With GFN1-xTB (tight binding), we obtain for HfSi3Ge3C7 (Cm, #8) (remark: doubtful: it includes the strain energy of another functional's geometry) an excess enthalpy over a mechanical mixture of Imm2 HfSi6C7 and Imm2 HfGe6C7 of -130.0 meV atom⁻¹.